Simulation summary

Task: estimate the ωB97X-D3(BJ) result for gaseous Se(OiPr)2⁻ (doublet, anion of: diisopropoxoselenium).
Answer: center-to-ligand Se-O separation 1.992 Å and θ_O-Se-O 163 °